Calculations on CuPSe4 (C2/c) with r2SCAN and r2SCAN+rVV10 yield a largest ωLO among the polar modes of 492 cm⁻¹.
With DFT-r2SCAN, we obtain for Tb2OSeF2 (P63/m) a largest ωLO among the polar modes of 534 cm⁻¹.